MACE-MPA-0 (machine-learned potential) run on Zr3Nb2MoN6 (P3m1) finished: formation energy = -1.2 eV per atom